rhombohedral NbAlMg2O6 (R3), R3 order with 23% unlike pairs; PBE; total energy with respect to the R3 configuration with 46% unlike-atom pairs: 20.86 meV per atom